Relaxed structures from a DFT study of Cr on Si's site at the Si core of the Lomer edge dislocation in SiC (F-43m)

They can include metastable forms and reference structures, such as a clean host or a free molecule. Learned potentials proposed many of the starting structures, and made any amorphous part.

The defect in the dipole's cell (C280CrSi279, charge -2, net moment 2 μB), relaxed in r2SCAN:
560
Lattice="15.3561 -15.482 -1.5404 15.3562 15.482 1.5401 0 0 12.3218" pbc="T T T"
Si 15.309 -13.823 -0.001
C 13.911 -12.653 0.001
C 16.96 -12.729 0
Si 18.83 -9.451 -0.002
Si 15.748 -9.399 0
Si 12.737 -9.319 0
Si 9.728 -9.206 0
C 20.436 -8.365 -0.002
C 14.275 -8.264 0
C 17.314 -8.308 0.001
C 8.187 -8.194 0.001
C 11.269 -8.207 0
Si 6.647 -5.157 0
Si 9.724 -5.155 0
Si 12.732 -5.064 -0.001
Si 15.732 -4.988 0
Si 18.823 -4.955 0
Si 21.965 -4.89 0
Si 25.117 -4.886 0
C 8.186 -4.174 -0.001
C 5.173 -4.061 0.001
C 11.193 -4.051 -0.002
C 14.164 -3.904 0
C 17.217 -3.862 0
C 20.34 -3.796 0.001
C 26.744 -3.792 0.001
C 23.541 -3.697 0.001
Si 7.003 -1.028 -0.007
Si 9.321 -1.009 -0.007
Si 4.155 -0.685 0.008
Si 12.193 -0.663 -0.001
Si 1.116 -0.584 0
Si 15.251 -0.581 0
Si 18.356 -0.519 0.001
Si 28.726 -0.517 0
Si 21.548 -0.371 0.001
Si 25.532 -0.369 0
C 5.796 0.32 0.043
C 15.061 -14.908 1.541
Si 14.073 -11.565 1.54
Si 17.122 -11.636 1.539
C 18.757 -10.565 1.541
C 15.662 -10.491 1.541
C 12.675 -10.374 1.541
Si 8.187 -7.18 1.54
Si 11.272 -7.184 1.54
Si 14.286 -7.193 1.54
Si 17.326 -7.195 1.54
Si 20.438 -7.213 1.539
Si 23.543 -7.214 1.54
C 6.64 -6.174 1.541
C 9.734 -6.174 1.54
C 12.776 -6.115 1.54
C 15.787 -6.083 1.541
C 18.869 -6.082 1.54
C 21.988 -6.043 1.541
Si 8.186 -3.167 1.538
Si 5.241 -3.015 1.541
Si 11.119 -3.003 1.537
Si 14.04 -2.816 1.54
Si 17.097 -2.758 1.541
Si 20.255 -2.669 1.541
Si 26.826 -2.668 1.541
Si 23.538 -2.54 1.541
C 6.767 -2.054 1.542
C 9.596 -2.034 1.533
C 3.906 -1.776 1.548
C 12.446 -1.753 1.539
C 15.468 -1.67 1.54
C 18.563 -1.615 1.541
C 28.521 -1.613 1.541
C 21.772 -1.484 1.541
C 25.311 -1.482 1.541
Si 6.186 1.406 1.525
Si 10.143 1.443 1.535
Si 3.036 1.587 1.534
Si 13.33 1.601 1.538
Si 16.417 1.662 1.54
Si 19.435 1.757 1.541
Si 27.646 1.757 1.54
Si 22.252 2.082 1.541
Si 24.83 2.083 1.541
C 8.226 2.411 1.531
C 4.761 2.649 1.544
C 11.606 2.66 1.539
C 14.768 2.759 1.539
C 17.817 2.83 1.54
C 20.7 3.047 1.541
C 26.383 3.047 1.541
C 23.542 3.32 1.541
Si 6.63 5.923 1.531
Si 9.768 5.952 1.543
Si 12.908 6.043 1.541
Si 15.984 6.086 1.54
Si 18.993 6.163 1.541
Si 22.001 6.276 1.541
C 8.191 7.104 1.54
C 11.309 7.139 1.545
C 14.421 7.181 1.541
C 17.456 7.219 1.541
C 20.461 7.276 1.541
Si 18.991 10.411 1.541
Si 12.908 10.533 1.541
Si 15.995 10.492 1.541
C 14.511 11.621 1.541
C 17.558 11.571 1.542
Si 15.311 -13.823 3.081
C 13.913 -12.653 3.081
C 16.965 -12.728 3.081
Si 15.747 -9.398 3.081
Si 18.828 -9.449 3.081
Si 12.737 -9.319 3.081
Si 9.728 -9.206 3.081
C 20.433 -8.362 3.081
C 14.275 -8.264 3.081
C 17.313 -8.307 3.081
C 8.187 -8.194 3.081
C 11.269 -8.206 3.081
Si 6.649 -5.157 3.08
Si 9.726 -5.156 3.08
Si 12.733 -5.065 3.08
Si 15.733 -4.988 3.081
Si 18.823 -4.956 3.081
Si 21.965 -4.89 3.081
Si 25.117 -4.886 3.081
C 8.188 -4.173 3.08
C 5.175 -4.061 3.082
C 11.194 -4.051 3.078
C 14.165 -3.904 3.08
C 17.217 -3.863 3.081
C 20.34 -3.796 3.081
C 26.744 -3.792 3.081
C 23.541 -3.697 3.081
Si 7.031 -1.039 3.079
Si 9.333 -1.029 3.078
Si 4.166 -0.687 3.08
Si 12.198 -0.671 3.079
Si 1.12 -0.587 3.08
Si 15.252 -0.582 3.08
Si 18.355 -0.52 3.081
Si 28.728 -0.518 3.081
Si 21.548 -0.371 3.081
Si 25.533 -0.369 3.081
C 5.883 0.369 3.089
C 10.482 0.381 3.079
C 2.79 0.509 3.082
C 13.58 0.517 3.079
C 16.666 0.576 3.08
C 19.76 0.672 3.081
C 27.323 0.673 3.081
C 22.722 1.066 3.081
C 24.36 1.067 3.081
Si 8.195 3.569 3.073
Si 4.904 3.753 3.078
Si 11.471 3.764 3.079
Si 14.609 3.851 3.08
Si 17.656 3.917 3.08
Si 20.607 4.098 3.081
Si 26.477 4.099 3.081
Si 23.542 4.286 3.081
C 6.597 4.771 3.078
C 9.785 4.785 3.081
C 12.975 4.924 3.08
C 16.068 4.994 3.08
C 19.054 5.108 3.081
C 22.012 5.269 3.081
C 25.072 5.269 3.081
Si 11.299 8.282 3.082
Si 14.405 8.291 3.081
Si 17.442 8.287 3.081
Si 20.458 8.297 3.081
C 9.742 9.443 3.081
C 12.864 9.41 3.082
C 15.941 9.399 3.081
C 18.952 9.363 3.081
Si 14.63 12.723 3.081
Si 17.68 12.654 3.085
C 16.255 13.807 3.081
C 15.061 -14.908 4.621
Si 14.073 -11.565 4.622
Si 17.122 -11.636 4.623
C 18.757 -10.565 4.621
C 15.662 -10.491 4.621
C 12.675 -10.374 4.621
Si 8.188 -7.18 4.621
Si 11.272 -7.183 4.621
Si 14.286 -7.193 4.621
Si 17.326 -7.195 4.622
Si 20.438 -7.213 4.623
Si 23.543 -7.214 4.622
C 6.641 -6.174 4.621
C 9.735 -6.173 4.621
C 12.776 -6.114 4.621
C 15.788 -6.083 4.621
C 18.869 -6.082 4.622
C 21.988 -6.043 4.622
Si 8.187 -3.169 4.621
Si 5.247 -3.017 4.621
Si 11.123 -3.008 4.621
Si 14.041 -2.817 4.621
Si 17.097 -2.758 4.621
Si 20.255 -2.669 4.622
Si 26.827 -2.668 4.621
Si 23.539 -2.54 4.621
C 6.768 -2.05 4.621
C 9.601 -2.041 4.621
C 3.921 -1.766 4.621
C 12.447 -1.755 4.621
C 15.468 -1.67 4.621
C 18.563 -1.615 4.621
C 28.523 -1.613 4.621
C 21.773 -1.484 4.621
C 25.312 -1.482 4.621
Si 6.227 1.43 4.621
Si 10.143 1.437 4.62
Si 3.044 1.592 4.621
Si 13.328 1.6 4.62
Si 16.416 1.662 4.621
Si 19.435 1.757 4.621
Si 27.647 1.757 4.621
Si 22.252 2.082 4.621
Si 24.831 2.083 4.621
C 8.193 2.407 4.621
C 4.774 2.651 4.621
C 11.6 2.658 4.62
C 14.765 2.759 4.62
C 17.815 2.83 4.62
C 20.7 3.047 4.621
C 26.384 3.047 4.621
C 23.542 3.32 4.621
Si 6.624 5.932 4.621
Si 9.756 5.941 4.62
Si 12.903 6.04 4.62
Si 15.982 6.085 4.62
Si 18.992 6.163 4.621
Si 22.001 6.275 4.621
C 8.188 7.104 4.621
C 11.301 7.131 4.62
C 14.417 7.179 4.62
C 17.454 7.218 4.621
C 20.461 7.275 4.621
Si 18.993 10.41 4.622
Si 12.908 10.534 4.621
Si 15.994 10.49 4.622
C 14.512 11.622 4.621
C 17.558 11.568 4.624
Si 15.309 -13.823 6.163
C 13.911 -12.653 6.161
C 16.96 -12.729 6.162
Si 18.83 -9.451 6.165
Si 15.748 -9.399 6.162
Si 12.737 -9.319 6.161
Si 9.728 -9.206 6.161
C 20.436 -8.365 6.164
C 14.275 -8.264 6.161
C 17.314 -8.308 6.162
C 8.187 -8.193 6.161
C 11.269 -8.206 6.161
Si 6.649 -5.157 6.162
Si 9.726 -5.156 6.162
Si 12.733 -5.065 6.162
Si 15.733 -4.988 6.162
Si 18.823 -4.955 6.162
Si 21.965 -4.89 6.162
Si 25.117 -4.887 6.161
C 8.188 -4.173 6.162
C 5.175 -4.061 6.16
C 11.194 -4.051 6.163
C 14.165 -3.904 6.162
C 17.217 -3.863 6.162
C 20.34 -3.796 6.162
C 26.744 -3.792 6.161
C 23.541 -3.697 6.161
Si 7.031 -1.039 6.163
Si 9.333 -1.029 6.163
Si 4.166 -0.687 6.163
Si 12.198 -0.671 6.162
Si 1.12 -0.587 6.163
Si 15.252 -0.582 6.161
Si 18.355 -0.52 6.162
Si 28.728 -0.518 6.162
Si 21.548 -0.371 6.162
Si 25.533 -0.369 6.161
C 5.883 0.369 6.153
C 10.482 0.381 6.161
C 2.79 0.509 6.162
C 13.58 0.517 6.16
C 16.666 0.576 6.161
C 19.76 0.672 6.161
C 27.323 0.673 6.161
C 22.722 1.066 6.162
C 24.36 1.067 6.161
Si 8.195 3.569 6.168
Si 4.904 3.753 6.164
Si 11.471 3.764 6.161
Si 14.609 3.851 6.161
Si 17.656 3.917 6.161
Si 20.607 4.098 6.162
Si 26.477 4.099 6.161
Si 23.542 4.286 6.162
C 6.598 4.771 6.164
C 9.785 4.785 6.16
C 12.975 4.924 6.16
C 16.068 4.994 6.16
C 19.054 5.108 6.161
C 22.013 5.269 6.161
C 25.072 5.269 6.161
Si 11.299 8.282 6.159
Si 14.404 8.29 6.16
Si 17.442 8.286 6.161
Si 20.459 8.297 6.161
C 9.742 9.443 6.161
C 12.864 9.41 6.159
C 15.94 9.397 6.16
C 18.952 9.362 6.161
Si 14.631 12.723 6.161
Si 17.684 12.655 6.161
C 16.261 13.808 6.161
C 15.053 -14.911 7.702
Si 14.072 -11.566 7.703
Si 17.121 -11.64 7.707
C 18.759 -10.567 7.701
C 15.661 -10.491 7.702
C 12.675 -10.374 7.701
Si 8.187 -7.18 7.702
Si 11.272 -7.184 7.702
Si 14.287 -7.194 7.702
Si 17.327 -7.196 7.702
Si 20.438 -7.214 7.703
Si 23.546 -7.214 7.702
C 6.641 -6.174 7.702
C 9.734 -6.174 7.702
C 12.776 -6.115 7.702
C 15.788 -6.083 7.702
C 18.869 -6.081 7.702
C 21.989 -6.043 7.702
Si 8.186 -3.167 7.704
Si 5.241 -3.015 7.702
Si 11.119 -3.003 7.704
Si 14.04 -2.816 7.702
Si 17.097 -2.758 7.702
Si 20.255 -2.669 7.702
Si 26.827 -2.668 7.701
Si 23.539 -2.54 7.702
C 6.767 -2.054 7.699
C 9.596 -2.034 7.708
C 3.906 -1.776 7.695
C 12.446 -1.753 7.702
C 15.468 -1.67 7.701
C 18.563 -1.615 7.702
C 28.521 -1.614 7.701
C 21.773 -1.484 7.702
C 25.311 -1.482 7.702
Si 6.187 1.406 7.717
Si 10.143 1.443 7.705
Si 3.036 1.587 7.708
Si 13.33 1.601 7.702
Si 16.417 1.662 7.701
Si 19.436 1.757 7.702
Si 27.646 1.757 7.702
Si 22.252 2.083 7.702
Si 24.83 2.083 7.702
C 8.226 2.411 7.71
C 4.761 2.649 7.698
C 11.606 2.659 7.701
C 14.768 2.759 7.7
C 17.817 2.83 7.701
C 20.7 3.047 7.702
C 26.383 3.047 7.701
C 23.542 3.32 7.702
Si 6.63 5.923 7.711
Si 9.768 5.952 7.698
Si 12.908 6.043 7.699
Si 15.984 6.086 7.701
Si 18.993 6.163 7.701
Si 22.002 6.276 7.702
C 8.191 7.104 7.702
C 11.309 7.139 7.696
C 14.421 7.181 7.7
C 17.456 7.218 7.701
C 20.461 7.276 7.701
Si 18.993 10.41 7.701
Si 12.908 10.533 7.7
Si 15.994 10.49 7.7
C 14.512 11.621 7.701
C 17.558 11.568 7.699
Si 15.306 -13.822 9.242
C 13.906 -12.654 9.242
C 16.947 -12.738 9.242
Si 18.831 -9.454 9.242
Si 15.748 -9.399 9.242
Si 12.737 -9.319 9.242
Si 9.728 -9.206 9.242
C 20.437 -8.365 9.242
C 14.275 -8.264 9.242
C 17.314 -8.309 9.242
C 8.187 -8.193 9.242
C 11.269 -8.206 9.242
Si 6.647 -5.157 9.242
Si 9.725 -5.155 9.242
Si 12.732 -5.064 9.242
Si 15.732 -4.988 9.242
Si 18.823 -4.955 9.242
Si 21.966 -4.89 9.242
Si 25.118 -4.886 9.242
C 8.186 -4.174 9.243
C 5.173 -4.061 9.241
C 11.193 -4.051 9.243
C 14.164 -3.904 9.242
C 17.217 -3.862 9.242
C 20.34 -3.796 9.242
C 26.744 -3.792 9.241
C 23.541 -3.697 9.242
Si 7.003 -1.028 9.249
Si 9.321 -1.009 9.248
Si 4.155 -0.685 9.234
Si 12.193 -0.663 9.242
Si 1.116 -0.585 9.243
Si 15.251 -0.581 9.242
Si 18.356 -0.519 9.242
Si 28.726 -0.518 9.242
Si 21.548 -0.371 9.242
Si 25.532 -0.369 9.242
C 5.797 0.32 9.2
C 10.486 0.389 9.246
C 2.768 0.502 9.242
C 13.584 0.518 9.241
C 16.669 0.576 9.241
C 19.761 0.672 9.241
C 27.32 0.672 9.242
C 22.722 1.066 9.242
C 24.36 1.067 9.242
Si 11.491 3.77 9.242
Si 14.617 3.852 9.241
Si 17.659 3.917 9.241
Si 20.608 4.098 9.242
Si 26.476 4.099 9.242
Si 23.542 4.286 9.242
C 9.816 4.813 9.229
C 12.988 4.93 9.239
C 16.074 4.996 9.241
C 19.056 5.109 9.242
C 22.013 5.269 9.242
C 25.072 5.27 9.242
Si 11.301 8.282 9.24
Si 14.406 8.291 9.241
Si 17.443 8.287 9.241
Si 20.458 8.298 9.242
C 9.743 9.444 9.241
C 12.866 9.41 9.24
C 15.942 9.399 9.241
C 18.952 9.363 9.241
Si 14.63 12.723 9.241
Si 17.68 12.653 9.238
C 16.255 13.807 9.241
Si 8.263 3.574 9.259
Si 4.904 3.726 9.261
C 6.615 4.756 9.251
C 15.052 -14.911 10.782
Si 14.072 -11.566 10.781
Si 17.121 -11.64 10.777
C 18.759 -10.567 10.783
C 15.661 -10.492 10.782
C 12.675 -10.374 10.782
Si 8.187 -7.18 10.782
Si 11.272 -7.184 10.782
Si 14.286 -7.194 10.782
Si 17.326 -7.196 10.782
Si 20.438 -7.214 10.781
Si 23.546 -7.214 10.781
C 6.64 -6.174 10.782
C 9.734 -6.174 10.782
C 12.776 -6.115 10.782
C 15.788 -6.083 10.782
C 18.869 -6.081 10.782
C 21.989 -6.043 10.782
Si 8.181 -3.166 10.782
Si 5.237 -3.015 10.782
Si 11.116 -3.001 10.782
Si 14.038 -2.814 10.782
Si 17.096 -2.758 10.782
Si 20.255 -2.669 10.782
Si 26.827 -2.668 10.782
Si 23.539 -2.54 10.782
C 6.76 -2.057 10.782
C 9.592 -2.034 10.782
C 3.908 -1.769 10.782
C 12.444 -1.752 10.781
C 15.467 -1.67 10.782
C 18.563 -1.615 10.782
C 28.52 -1.614 10.782
C 21.772 -1.484 10.782
C 25.31 -1.482 10.782
Cr 6.401 1.462 10.782
Si 10.165 1.492 10.781
Si 3.048 1.593 10.782
Si 13.342 1.609 10.781
Si 16.422 1.664 10.782
Si 19.438 1.757 10.782
Si 27.644 1.757 10.782
Si 22.252 2.083 10.782
Si 24.83 2.083 10.782
C 8.445 2.47 10.781
C 4.703 2.627 10.782
C 11.652 2.663 10.781
C 14.782 2.76 10.781
C 17.822 2.83 10.781
C 20.702 3.047 10.782
C 26.382 3.048 10.782
C 23.541 3.32 10.782
Si 6.633 5.922 10.782
Si 9.773 5.952 10.781
Si 12.911 6.043 10.781
Si 15.986 6.086 10.781
Si 18.994 6.163 10.782
Si 22.002 6.276 10.782
C 8.194 7.105 10.782
C 11.312 7.139 10.781
C 14.423 7.182 10.781
C 17.457 7.219 10.782
C 20.461 7.276 10.782
Si 18.991 10.411 10.782
Si 12.908 10.533 10.782
Si 15.995 10.492 10.782
C 14.511 11.621 10.782
C 17.558 11.571 10.781
C 10.486 0.389 12.316
C 2.768 0.502 12.322
C 13.584 0.518 12.32
C 16.668 0.576 12.322
C 19.761 0.672 12.322
C 27.32 0.672 12.322
C 22.722 1.066 12.323
C 24.36 1.067 12.322
Si 8.263 3.574 12.304
Si 4.904 3.726 12.304
Si 11.491 3.77 12.319
Si 14.617 3.852 12.321
Si 17.659 3.917 12.321
Si 20.608 4.098 12.322
Si 26.476 4.099 12.322
Si 23.542 4.286 12.322
C 6.615 4.756 12.313
C 9.817 4.813 12.333
C 12.989 4.93 12.323
C 16.074 4.996 12.322
C 19.056 5.109 12.322
C 22.013 5.27 12.322
C 25.072 5.269 12.322
Si 11.301 8.282 12.323
Si 14.406 8.291 12.322
Si 17.443 8.287 12.322
Si 20.458 8.298 12.322
C 9.743 9.444 12.322
C 12.866 9.41 12.323
C 15.942 9.4 12.322
C 18.952 9.364 12.322
Si 14.629 12.723 12.322
Si 17.681 12.658 12.322
C 16.253 13.806 12.322
